1. CuAl6 in C2/m, at 15 GPa: EAM (force field) volume 13.5 Å^3/atom
2. CaNNi in P4/mmm, no. 123: DFT-PBEsol Θ$_{D}$ (elastic) 505.5 K
3. ScNaS2O8 in C2/m: DFT-r2SCAN (remark: doubtful) direction-averaged hole mass m$_{h}$ (harmonic mean) 3.301 mₑ
4. PSbSc$_{2}$Ti$_{2}$ in I4mm, no. 107: DFT-HSE06 calculated band-gap energy 0.00 eV
5. C$_{26}$H$_{28}$N$_{4}$O$_{2}$ in P2$_{1}$/c, no. 14, at 1 GPa: GW (G0W0@PBE) calculated band-gap energy 3.33 eV
6. Ag$_{2}$NbTi$_{3}$W$_{2}$ in Pmm2, no. 25, at 3 GPa: DFT-HSE06 mean density of states in a window of roughly ±0.2 eV centred on E$_{F}$ 0.776 states/eV per atom
7. CrFePt6 in P4/mmm: v2-sregTM net magnetic moment μ 0.94 Bohr magnetons per atom
8. PtSe$_{2}$ in Pa$\bar{3}$, no. 205: rev-vdW-DF2 (remark: doubtful: two programs disagree under rev-vdW-DF2) energy relative to the P21/c phase 33.73 meV per atom